- ordered La3PTe0.5Se1.5 (C2/m, #12): r2SCAN+rVV10 mean atoms-in-molecules (AIM) basin volume for La 23.3 Å3, mean atoms-in-molecules (AIM) basin volume for P 32.8 Å3, mean atoms-in-molecules (AIM) basin volume for Te 39.4 Å3, mean atoms-in-molecules (AIM) basin volume for Se 33.9 Å3
- calcium manganese iron fluoride CaMnFeF6 (P42nm, #102): r2SCAN+U mean atoms-in-molecules (AIM) basin volume for Ca 11.7 Å3, mean atoms-in-molecules (AIM) basin volume for Mn 10.2 Å3, mean atoms-in-molecules (AIM) basin volume for Fe 10.0 Å3, mean atoms-in-molecules (AIM) basin volume for F 15.2 Å3
- La-Sc-Mg compound La2ScMg (P4mm, #99): DFT-r2SCAN mean atoms-in-molecules (AIM) basin volume for La 34.8 Å3, mean atoms-in-molecules (AIM) basin volume for Sc 24.7 Å3, mean atoms-in-molecules (AIM) basin volume for Mg 29.6 Å3
- RbNaTl2I4 (P2/m): r2SCAN+rVV10 mean atoms-in-molecules (AIM) basin volume for Rb 28.3 Å3, mean atoms-in-molecules (AIM) basin volume for Na 11.4 Å3, mean atoms-in-molecules (AIM) basin volume for Tl 34.4 Å3, mean atoms-in-molecules (AIM) basin volume for I 56.2 Å3
- KOsOF4 (C2/m, #12): DFT-r2SCAN mean atoms-in-molecules (AIM) basin volume for K 18.6 Å3, mean atoms-in-molecules (AIM) basin volume for Os 10.5 Å3, mean atoms-in-molecules (AIM) basin volume for O 12.7 Å3, mean atoms-in-molecules (AIM) basin volume for F 14.4 Å3
- magnesium vanadium oxide Mg3V2O8 (Cmce, #64): DFT-r2SCAN mean atoms-in-molecules (AIM) basin volume for Mg 4.6 Å3, mean atoms-in-molecules (AIM) basin volume for V 7.3 Å3, mean atoms-in-molecules (AIM) basin volume for O 14.3 Å3
- KVOF4 (P21/c, #14): DFT-r2SCAN mean atoms-in-molecules (AIM) basin volume for K 19.6 Å3, mean atoms-in-molecules (AIM) basin volume for V 6.3 Å3, mean atoms-in-molecules (AIM) basin volume for O 17.3 Å3, mean atoms-in-molecules (AIM) basin volume for F 14.4 Å3
- SrNiGa3 (Cmcm): DFT-r2SCAN mean atoms-in-molecules (AIM) basin volume for Sr 18.0 Å3, mean atoms-in-molecules (AIM) basin volume for Ni 17.5 Å3, mean atoms-in-molecules (AIM) basin volume for Ga 19.7 Å3